Formula  System  Theory  Remark  Onset energy of the oxygen K-edge NEXAFS spectrum at the 0.25 Mb level [eV]  Normalized first moment of the O K-edge XAS spectrum over 528–548 eV [eV]  O K-edge XANES peak energy (peak 1 of 2) [eV]  Absorption peak position E_peak at the O K edge (peak 2 of 2) [eV]
a-InGaZnO₄ (low density, 4.75 g/cc)  O atom (neighbours Ga at 1.87 Å (which has 4 O), Ga at 1.88 Å (4 O), Zn at 1.91 Å (4 O)), no defects, quench #5, broadening = 1 eV, energy calibrated to expt. ZnO peak  r2SCAN with half a core hole  such values missed their lab check; a learned potential made the glass  532.72  539.17  535.6  537.8